Computed values

CoNiIr$_{4}$Si$_{4}$ (P-3m1, no. 164), 1/1 superlattice
functional: r2SCAN
crystallographic density D$_{x}$: 12.50 g/cc
mean nearest-neighbor separation: 2.376 Å
unit-cell parameter a: 3.916 Å
c: 9.992 Å
mean separation ⟨d⟩ between nickel and its 6 closest neighbors: 2.444 Å
mean separation ⟨d⟩ between cobalt and its 6 closest neighbors: 2.432 Å

Ti$_{3}$SnN (Cmcm, no. 63)
functional: r2SCAN
crystallographic density D$_{x}$: 6.138 g/cc
mean nearest-neighbor separation: 2.228 Å
unit-cell parameter a: 3.123 Å
b-axis length: 11.37 Å
c: 8.422 Å
mean separation ⟨d⟩ between tin and its 8 closest neighbors: 2.862 Å

Mn$_{2}$CoNi (Cmmm, no. 65)
functional: PBEsol
crystallographic density D$_{x}$: 9.204 g/cc
mean nearest-neighbor separation: 2.419 Å
unit-cell parameter a: 4.838 Å
b-axis length: 7.007 Å
c: 2.421 Å
mean separation ⟨d⟩ between cobalt and its 12 closest neighbors: 2.439 Å

Fe$_{2}$CoNi$_{2}$Ir$_{7}$ (Cmm2, no. 35), 2/2 superlattice
functional: PBEsol
crystallographic density D$_{x}$: 17.81 g/cc
mean nearest-neighbor separation: 2.550 Å
unit-cell parameter a: 5.250 Å
b-axis length: 15.65 Å
c: 7.412 Å
mean separation ⟨d⟩ between iron and its 12 closest neighbors: 2.596 Å